{"compound": "(001)-oriented Ti2Sn surface", "space_group": "I4/mmm", "system": "film thickness 18.0 Å", "method": "DFT (LDA)", "work function [eV]": 3.8}
{"compound": "(100)-oriented TiRh2Si surface", "space_group": "I4/mmm", "system": "film thickness 3.9 Å", "method": "DFT-PBEsol", "work function [eV]": 4.2}
{"compound": "Sr2MoO5", "space_group": "C2/m", "system": "vanadium-on-molybdenum substitution, substitution level 1/4", "method": "DFT-HSE06", "calculated widest gap near the Fermi level [eV]": 3.656, "calculated gap between filled and empty levels [eV]": 0.000}
{"compound": "K2MnHgCl6", "space_group": "P-1", "system": "(110) surface, 7.2 Å film", "method": "DFT-PBEsol", "remark": "not the ground state", "ionization energy [eV]": 5.8}
{"compound": "Ca4PtAu", "system": "film, in (001) orientation,, slab thickness of about 11 Å, surface indexed in the ordered cell", "method": "DFT-r2SCAN", "density of states within about 0.2 eV of the Fermi level [states/eV per atom]": 0.623}
{"compound": "(100)-oriented Zr2PtGe2 surface", "space_group": "P4/mbm", "system": "film thickness 6.5 Å", "method": "BEEF-vdW", "calculated smallest direct gap [eV]": 0.216}
{"compound": "Na3Ba3PBi2", "space_group": "P-62m", "method": "DFT-PBEsol", "bulk modulus [GPa]": 29}
{"compound": "RbCdGeAs2", "space_group": "P-1", "method": "PET-MAD-S 1.6 (machine-learned potential)", "formation energy [eV per atom]": -0.4}
{"compound": "Cs2TaBr6", "space_group": "P-3m1", "method": "MS0", "volume [Å³ per atom]": 36}
{"compound": "La2Pt3AuSi4", "space_group": "P-4m2", "system": "neutral lanthanum interstitial, 30-site supercell, all Δμ = 0 relative to the elemental phases", "method": "vdW-DF3-opt1", "remark": "doubtful: it includes the strain energy of another functional's geometry", "formation energy [eV]": 4.4}
{"compound": "U3Pd2PtIn3", "space_group": "P-6", "method": "HSE12", "density of states within about 0.4 eV of the Fermi level [states/eV per atom]": 0.390, "spin polarisation near the Fermi level [%]": 10.71, "largest spin moment on one atom [μB]": 2.042}
{"compound": "EuAgSeF", "system": "film, in (101) orientation,, thickness ≈ 11 Å", "method": "DFT-PBEsol", "remark": "doubtful", "work function [eV]": 3.7}